Simulation summary

HSE06 on r2SCAN geometries gives a metal with a share of the trapped electrons at an O vacancy (charge 0) in amorphous In-Ga-Zn oxide (In:Ga:Zn = 5:1:6) (remark: such values missed their lab check, which had only other elements; a learned potential made the glass; some sites may ionize in a larger cell; some sites include a lasting rearrangement of the glass) a mean magnitude of the ¹¹⁵In quadrupolar coupling constant C_Q over 26 sites where that atom is In of 259 MHz, a minimum magnitude of the ¹¹⁵In quadrupolar coupling constant C_Q over 26 In sites of 86 MHz, a maximum magnitude of the ¹¹⁵In quadrupolar coupling constant C_Q over 26 In sites of 403 MHz, a variability (1 SD) in the magnitude of the ¹¹⁵In QCC (C_Q) across 26 In-occupied sites of 81 MHz, an average magnitude of C_Q = e²qQ/h for ¹¹⁵In over the 14 sites with In–O coordination number 3 of 280 MHz and an average magnitude of C_Q = e²qQ/h for ¹¹⁵In over the 9 sites with In–O coordination number 4 of 238 MHz.